Calculated properties

SiC (P6₃mc), Al on Si's site at the stacking fault (4,1) on (0001), 4H polytype, Zhdanov numbers counted towards the Si face, charge -1 | HSE06 on r²SCAN geometries (VASP) (remark: not checked against measurements; uncertain by about 0.005 eV from the potential step across the fault) | segregation energy (on the site nearest the fault plane, negative if bound, from the bulk's hexagonal site, from the side of the polar fault on which the guest's energy is lower) 0.012 eV | segregation energy (on the lowest site near the fault, negative if bound, from the bulk's hexagonal site, from the side of the polar fault on which the guest's energy is lower) -0.069 eV
Mo (Im-3m), Fe on Mo's site at the top of the slip by 1/2[11-1] on (112) | DFT-r2SCAN (remark: not checked against measurements) | ΔE_seg (site adjacent to the fault plane, nearest position, negative = segregation favored) -0.425 eV
Ru (P6₃/mmc), Mo on Ru's site at the top of the slip by 1/3[1-100] on (0001) | DFT-r2SCAN (remark: not checked against measurements; the reference site may not be converged) | ΔE_seg (site adjacent to the fault plane, nearest position, negative = segregation favored) -0.097 eV | change in fault energy per 1% of sites, estimated for a dilute random solid solution -6.4 mJ/m²
Cu (Fm-3m), Ca on Cu's site at the intrinsic stacking fault on (111) | DFT-r2SCAN (remark: not checked against measurements) | ΔE_seg (site adjacent to the fault plane, nearest position, negative = segregation favored) -0.081 eV
Al (Fm-3m), Be on Al's site at the intrinsic stacking fault on (111) | PBEsol on rescaled r²SCAN geometries (VASP) (remark: not checked against measurements) | ΔE_seg (site adjacent to the fault plane, nearest position, negative = segregation favored) 0.054 eV | minimum segregation energy among sites near the fault, negative if attractive -0.012 eV
Al₃Sc (Pm-3m), Zr on Al's site at the superlattice intrinsic stacking fault on (111), with a shift of 1/3[-1-12] | RPBE on r²SCAN geometries (remark: not checked against measurements) | ΔE_seg (site adjacent to the fault plane, nearest position, negative = segregation favored) -0.107 eV | minimum segregation energy among sites near the fault, negative if attractive -0.193 eV
GaAs (F-43m), P on As's site at the coherent twin boundary on (111), a rotation twin, charge 0 | HSE06 on r²SCAN geometries (VASP) (remark: not checked against measurements) | ΔE_seg (site adjacent to the fault plane, nearest position, negative = segregation favored) 0.006 eV | minimum segregation energy among sites near the fault, negative if attractive 0.000 eV
W (Im-3m), Ag on W's site at the coherent twin boundary on (112) | PBEsol on r²SCAN geometries (remark: not checked against measurements) | ΔE_seg (site adjacent to the fault plane, nearest position, negative = segregation favored) -0.245 eV | minimum segregation energy among sites near the fault, negative if attractive -0.551 eV